Calculated properties

HSE06+D3(BJ)//r2SCAN+rVV10 predicts that a 4-atom manganese cluster adsorbed on the α-cristobalite SiO2(101) surface bearing 2.4 trimethylsiloxy and 2.4 OH groups per nm² (most favorable adsorption geometry found, cluster unreacted with the surface) (remark: the same calculation in r2SCAN+rVV10 missed its lab check; may include a change of the surface itself; an atom lies within the surface; rests on an intact structure that is metastable against reacting with the surface; its magnetic state differs between methods) has a cohesive energy per atom of the adsorbed cluster, including its bonding to the surface, vs. free atoms (positive = bound) of 0.89 eV and an energy to split into supported clusters of 2 and 2 atoms of 2.00 eV.